Calculated properties

* Ru solute at the Σ5 (210)[001] STGB in bcc W, sitting substitutionally on W positions, solute excess counted as 1.11 solute atoms per nm²: r2SCAN + Landauer transport (remark: this method missed its lab check on pure metals' clean boundaries; may not be converged) RA_doped − RA_clean -0.040 fΩ m², areal resistance 1.38 fΩ m², electron reflection coefficient R (mean) 54.0 %, ballistic Landauer conductance per unit area 0.3919 ×10¹⁵ S/m²